{"formula": "one Zr atom on a free-standing octahedral (1T) SnS2 monolayer missing one S atom from the upper face and a nearest S atom from the lower face", "case": "at its adsorption site", "xc": "r2SCAN+rVV10", "Bader charge of Zr [e]": 1.68, "Hirshfeld moment of Zr [μB]": 0.00, "net spin moment [μB]": 0.0, "shortest Zr-S distance [Å]": 2.39, "shortest Zr-Sn distance [Å]": 2.83}
{"formula": "cubic Y2O3", "sg": "Ia-3", "case": "Zr on Y's site next to a vacancy of Y, charge -2, on the Y site with 6 O at 2.28 Å and the Y site with 6 O at 2.25 to 2.33 Å, atom: Zr with 6 O at 1.99 to 2.29 Å, part of the defect", "xc": "DFT-r2SCAN", "Bader charge of Zr (ground state) [e]": 2.60}
{"formula": "anatase TiO2(001) hydroxylated to 4.7 terminal OH groups/nm²", "case": "Zr atom (in C11H24N3Zr; bonded to 3 N and 5 C, and to O of the surface) of reacted ZrCp(NMe2)3 (turned into C11H24N3Zr (with H from the slab, on O)), adsorbed at an areal density of 0.78/nm²", "xc": "r2SCAN on r2SCAN+rVV10 geometries", "remark": "the real surface's full reconstruction is left out; other products may be lower", "Bader charge of Zr (ground state) [e]": 2.31, "Bader charge of Zr (with the core hole, counting its charge) [e]": 2.20, "adsorbate's gain of Bader electrons with the core hole (which overstates the charge transfer)": 0.13}
{"formula": "trimolybdenum silicide", "sg": "Pm-3n, No. 223", "case": "Zr diffusion via vacancies, on the Mo sublattice, in a pair with one Mo vacancy", "xc": "DFT-r2SCAN", "Bader charge of Zr (at the transition state) [e]": 1.22, "magnetic moment of Zr (at the transition state) [μB]": 0, "relaxation volume (at the transition state) [Å³]": 3.3, "shortest Zr-Mo distance (at the transition state) [Å]": 2.49, "shortest Zr-Si distance (at the transition state) [Å]": 2.73}
{"formula": "bare Ru(0001)", "case": "Zr atom (bonded to H, 3 N and C, and to 2 Ru of the surface) of intact adsorbed ZrCp(NMe2)3, coverage 0.99 per nm²", "xc": "r2SCAN on r2SCAN+rVV10 geometries", "remark": "partly dissociated, with a bond stretched by over 18%", "Bader charge of Zr (ground state) [e]": 2.11, "Bader charge of Zr (with the core hole, counting its charge) [e]": 1.84, "adsorbate's gain of Bader electrons with the core hole (which overstates the charge transfer)": 1.06}
{"formula": "an extra Zr atom in hydrogenated amorphous silicon carbonitride (SiCN:H) with 39% H", "case": "charge 0, mean over cells", "xc": "DFT-r2SCAN", "remark": "the glass is a bond-switching model", "Bader charge of Zr (at the start of migration) [e]": 2.19, "net spin moment (at the start of migration) [μB]": 0.0, "distance from Zr to its nearest atom (at the start of migration) [Å]": 1.93, "strain energy of the glass (at the start of migration) [eV]": 9.22}
{"formula": "molybdenum hemicarbide", "sg": "Pbcn, No. 60", "case": "Zr-on-Mo substitution (ZrMo)", "xc": "DFT-r2SCAN", "Bader charge of Zr [e]": 1.61, "magnetic moment of Zr [μB]": 0, "relaxation volume [Å³]": 5.2, "shortest Zr-C distance [Å]": 2.20}
{"formula": "monoclinic ZrO2", "sg": "P21/c", "case": "Rh on Zr's site, charge -3, atom: Zr with 7 O at 2.07 to 2.32 Å and 1 Rh at 2.72 Å, 2.7 Å from the defect", "xc": "DFT-r2SCAN", "Bader charge of Zr (ground state) [e]": 2.55, "change in the Bader charge of Zr (from the perfect crystal) [e]": -0.11}
{"formula": "amorphous Si2N2O slab with 1.7 NH2/nm², 3.4 OH/nm² and 3.4 NH/nm² on its surface", "case": "Zr atom (bonded to 4 Cl, and to 2 N of the surface) of intact adsorbed ZrCl4, adsorbed at an areal density of 0.85/nm²", "xc": "r2SCAN on r2SCAN+rVV10 geometries", "remark": "one small patch, and a learned potential made the glass; the surface is metastable, as it has a lower form", "Bader charge of Zr (ground state) [e]": 2.42, "Bader charge of Zr (with the core hole, counting its charge) [e]": 2.35, "adsorbate's gain of Bader electrons with the core hole (which overstates the charge transfer)": 0.24}
{"formula": "interstitial Zr in amorphous WSi2", "case": "initially placed in the largest voids and relaxed, averaged over sites", "xc": "DFT-r2SCAN", "remark": "a learned potential made the glass", "Bader charge of Zr (at the easiest hop's saddle) [e]": 1.46, "Bader volume of Zr (at the easiest hop's saddle) [Å³]": 14.3, "magnetic moment of Zr (at the easiest hop's saddle) [μB]": 0, "distance from Zr to its nearest atom (at the easiest hop's saddle) [Å]": 2.58}
{"formula": "H:Si0.5Ge0.5(100)-(2×1) with both atoms of every dimer singly H-terminated", "case": "Zr atom (in Cl3Zr; bonded to 3 Cl, and to Si of the surface) of the adsorbed product of the step Si-H* + ZrCl4 → Si-ZrCl3* + HCl, adsorbed at an areal density of 0.82/nm²", "xc": "r2SCAN on r2SCAN+rVV10 geometries", "remark": "one random arrangement of the alloy; the product may have lower forms", "Bader charge of Zr (ground state) [e]": 2.08}
{"formula": "hydroxylated (0001) slab of hexagonal La2O3 (OH coverage: 10.0 nm⁻²)", "case": "Zr atom (in C6H17N2OZr; bonded to 2 N and O, and to 2 O of the surface) of the adsorbed product of the step O-Zr(NEtMe)3* + H2O → O-Zr(NEtMe)2(OH)* + HNEtMe (earlier: Zr(NEtMe)4 binds at O-H and loses NEtMe as HNEtMe), adsorbed at an areal density of 0.83/nm²", "xc": "r2SCAN on r2SCAN+rVV10 geometries", "remark": "one of several forms of this termination; the surface is metastable, as it has a lower form; the product may have lower forms; a little less sure, as it converged slowly", "Bader charge of Zr (with the core hole, counting its charge) [e]": 2.47, "adsorbate's gain of Bader electrons with the core hole (which overstates the charge transfer)": 0.39}
{"formula": "bare (110)-oriented molybdenum surface", "case": "Zr atom (bonded to 4 N) of intact adsorbed Zr(NEtMe)4, adsorbed at an areal density of 0.65/nm²", "xc": "r2SCAN on r2SCAN+rVV10 geometries", "Bader charge of Zr (ground state) [e]": 2.12, "Bader charge of Zr (with the core hole, counting its charge) [e]": 1.76, "adsorbate's gain of Bader electrons with the core hole (which overstates the charge transfer)": 1.11}
{"formula": "wolfram", "sg": "Pm-3n, No. 223", "case": "Zr diffusion via vacancies, on the W sublattice, in a pair with one W vacancy", "xc": "DFT-r2SCAN", "Bader charge of Zr (in the lowest state) [e]": 1.48, "magnetic moment of Zr (in the lowest state) [μB]": 0, "relaxation volume (in the lowest state) [Å³]": -2.3, "shortest Zr-W distance (in the lowest state) [Å]": 2.76}